{"compound": "monoclinic CGe6Si5", "space_group": "Pm", "system": "neutral Si vacancy (site 1 of 5), 72-atom cell, from the pure elements", "method": "HSE06", "remark": "doubtful: it includes the strain energy of another functional's geometry", "E_f [eV]": 2.4}